{"compound": "Co3Se4O10Cl2", "space_group": "C2/m", "system": "(010) slab, top layer 3 O, then Co and, on the other side, top layer CoCl2, then 3 O", "method": "r2SCAN+U", "surface energy γ̄ (mean of top and bottom surfaces) [J/m2]": 0.34, "position of filled surface states above the valence band edge [eV]": 0.16, "average isotropic surface stress (positive = tensile) [N/m]": -0.3}
{"compound": "KCuZrS3", "space_group": "Cmcm", "system": "vanadium on the Zr site", "method": "r2SCAN with HSE06 band edges", "number of singly occupied orbitals in the +1 charge state": 0.00, "number of singly occupied orbitals in the 0 charge state": 1, "number of singly occupied orbitals in the -1 charge state": 2, "number of singly occupied orbitals in the -2 charge state": 3}